Computed values

With r2SCAN + spin-orbit coupling, we obtain for Sn₃Sr₅ (I4/mcm) (remark: The undoped crystal's own electrons and holes change the coefficient by 10 μV/K or more up to 10²¹ per cm³ at 300 K, up to 10²¹ at 600 K and up to 10²¹ at 900 K, and the second set's often at heavier doping and lower temperature too. Those values, of which some even have their sign reversed, hang on the overlap, and on giving electrons and holes the same relaxation time. r2SCAN can close a real gap. HSE06 gives these bands no gap) a undoped Seebeck coefficient (c, 900 K) of 6 μV/K.
With r2SCAN + spin-orbit coupling, we obtain for Cu₂O₂SSeY₂ (P4mm) a undoped Seebeck coefficient (a, 900 K) of -507 μV/K and a undoped Seebeck coefficient (c, 900 K) of -881 μV/K.